First-principles data

Ta4CuTe4Se4 (I-4m2), ruthenium dopant on a tantalum site (RuTa), 1/8 substitution | MACE-MPA-0 (machine-learned potential) | substitution energy 0.59 eV
Sr4CaCdP2Bi2 (P4/mmm) | PBEsol | shear modulus (Hill average) 22.37 GPa | Young's modulus (Hill average) 55.81 GPa | elastic constant C11 86.47 GPa | elastic constant C12 9.83 GPa | elastic constant C13 9.79 GPa | elastic constant C33 100.5 GPa
NiCu2Al (11-20) surface (R3m), 7.9 Å thick film | HSE06 | work function 4.12 eV
Fe2Ir (001) surface (C2/m), 17.5 Å thick film | HSE06 | calculated band gap 0.00 eV
RbMgRhCl6 (P312), (11-20) surface, 9.4 Å film | HSE06 | ionization potential 7.77 eV
CaLaCo4P4 (P4/mmm), (101) surface, 3.5 Å film | HSE06 (remark: doubtful: it includes the strain energy of another functional's geometry) | surface energy 1.09 J/m2
Pt3Pd2Ga (C2/m) | PBEsol | density of states within about 0.4 eV of the Fermi level 0.930 states/eV per atom | shear modulus (Hill average) 59.53 GPa | Young's modulus (Hill average) 164.5 GPa | Poisson's ratio (Hill average) 0.381 | longitudinal speed of sound in a polycrystal 4.359 km/s | transverse speed of sound in a polycrystal 1.909 km/s
TaCo4Al3 (I4/mmm) | r²SCAN+rVV10 | density of states within about 0.4 eV of the Fermi level 0.335 states/eV per atom | spin polarisation near the Fermi level 43.97 % | largest spin moment on one atom 0.759 μB
CdZn3Se2Te2 (11-20) surface (P3m1), 4.2 Å thick film | r²SCAN+D3(BJ)-ATM | calculated smallest direct gap 3.000 eV
PtS (P42/m), Sb substituting for Pt (site 2 of 3), 1 in 16 | r2SCAN | substitution energy 1.45 eV
Mn3Sb2 (R-3m), (10-11) surface, 13.4 Å film | PBEsol (remark: doubtful) | magnetic moment 0.58 μB/atom
FeCoGa (100) surface (I4mm), 4.3 Å thick film | PBEsol | surface energy 2.36 J/m2